Computed values

According to rev-vdW-DF2, CH₃C adlayer on the Ru(0001) surface (periodic surface cell of 1.02 square nanometres) has an adlayer formation energy per adsorbate at 9.8/nm², with gaseous CH₄ and H₂ as reference states of 1.22 eV, an adlayer formation energy per adsorbate at 10.8/nm², with gaseous CH₄ and H₂ as reference states of 1.43 eV and an adlayer formation energy per adsorbate at 11.8/nm², with gaseous CH₄ and H₂ as reference states of 1.65 eV.
At the r2SCAN meta-GGA level, an O atom (bonded to 1 In, 1 Ga and 1 Zn; 2.96 Å from the defect) at an O vacancy holding two H (charge +2; as one H on metal and a hydroxyl; the missing O was bonded to 1 In, 1 Ga and 1 Zn; nearest metals In at 2.0 Å, Ga at 2.0 Å, Zn at 2.5 Å, Zn at 2.9 Å and Ga at 2.9 Å) in amorphous InGaZnO4 (cooled at 3 K/ps) (remark: such values missed their lab check; a learned potential made the glass) shows a C_Q(¹⁷O) of 5.54 MHz and an asymmetry parameter of the nuclear quadrupole interaction of 0.51.
According to PBEsol on HSE06 geometries, B on Si's site next to P on Si's site in α-quartz SiO2 (P3221) (charge -1, spin 1/2, about C1 symmetry, nucleus: O with 1 B at 1.49 Å and 1 P at 1.60 Å, 1.6 Å from the atom with the most spin) (remark: this charge is never the stable one) has an isotropic hyperfine interaction with the oxygen-17 nucleus of -82.1 MHz, a ¹⁷O anisotropic hfi parameter (A∥ − a)/2 of -33.5 MHz, an e²qQ/h for ¹⁷O of -6.32 MHz and a spin density integrated over the atom's Voronoi cell of 0.189 electrons.
At the r2SCAN+rVV10 level, H₂S adsorption on chlorinated monoclinic HfO₂(1̄11) bearing 2.3 μ1-Cl and 6.9 μ2-Cl per nm² (non-dissociative adsorption, θ = 0.76 nm⁻²) shows a closest-contact distance between adsorbate H and surface Cl atoms not bonded to each other of 2.64 Å and a largest-magnitude change in S-H bond length on adsorption (signed) of 0.005 Å.
According to rev-vdW-DF2//r2SCAN+rVV10, the reaction H(g) → H(surface) on Si(111) with a full top-site H termination (one H per top Si atom) after adsorbing 1.7 H per nm² (in-plane supercell area: 1.15 nm2) (remark: r2SCAN+rVV10 missed its lab check on metals; a rebuilt layer, which a real surface needn't reach) has a ΔE_r averaged over coverage from 0 to this value of -2.14 eV.